Calculated properties

orthorhombic Bi<sub>2</sub>MoSbO<sub>8</sub> [Cmmm]
functional: r²SCAN+U
volume: 14.1 Å³ per atom

orthorhombic ScHfC [Pmmn]
functional: r2SCAN meta-GGA
volume: 16.9 Å³ per atom

triclinic TlMnGe<sub>2</sub>Br<sub>8</sub> [P-1]
functional: r²SCAN+U+rVV10
volume: 30.5 Å³ per atom

monoclinic C<sub>22</sub>H<sub>10</sub>F<sub>8</sub> [P2<sub>1</sub>/c]
functional: r²SCAN+rVV10
volume: 9.9 Å³ per atom

tetragonal La<sub>2</sub>Ni<sub>3</sub>GaSn<sub>4</sub> [P-4m2]
functional: r2SCAN meta-GGA
volume: 21.0 Å³ per atom

monoclinic SrMgBr<sub>4</sub> [P2/m]
functional: r²SCAN+rVV10
volume: 31.4 Å³ per atom

monoclinic YNiZn<sub>3</sub> [P2<sub>1</sub>/m]
functional: r2SCAN meta-GGA
volume: 16.7 Å³ per atom

monoclinic Au<sub>2</sub>F [C2]
functional: r2SCAN meta-GGA
volume: 15.7 Å³ per atom

tetragonal Y<sub>8</sub>Al [I4/mmm]
functional: r2SCAN meta-GGA
volume: 31.1 Å³ per atom

CsMnSn3O8 [P1]
functional: r²SCAN+U
volume: 13.7 Å³ per atom

orthorhombic V<sub>3</sub>Fe<sub>4</sub>Al [Pmmm]
functional: r2SCAN meta-GGA
volume: 12.5 Å³ per atom

monoclinic Tl<sub>2</sub>Ag<sub>2</sub>PaSe<sub>4</sub> [C2/m]
functional: r²SCAN+rVV10
volume: 26.1 Å³ per atom